First-principles data

r2SCAN molecular dynamics gives one impact of a neutral 25 eV Ne atom on dimerized Si(100) (2×1) with a single Cl chemisorbed on every dimer atom (at normal incidence onto a 0 K slab, aimed 0.1 Å from the highest Si, flight line 0.75 Å from Cl (height 1.9 Å above the top) and 0.10 Å from Si (at the top)) (remark: one trajectory, not a mean) a total kinetic energy of the atoms remaining at the end of the 527 fs trajectory of 5.16 eV, a final potential energy gain after 527 fs of 11.20 eV and an E_diss (damping into the surrounding solid, end of the 527 fs run) of 7.45 eV.